Computed values

At the hybrid DFT (HSE06) level, a normal Si-Si bond close to the Si(001)/SiO2 interface in model 3 (1.5 Å from interface 1 into the Si, bonds to 1 O and 3 Si) (remark: one site in one model; shallow levels aren't counted) shows a stable charge state throughout the Si band gap of 0.00 e.